{"compound": "Sr₂Ag₂Bi₂Se₃S₃", "space_group": "P1̄", "system": "superlattice, 2/2 stacking", "method": "HSE06", "average distance between S and its 5 nearest neighbours [angstrom]": 2.890}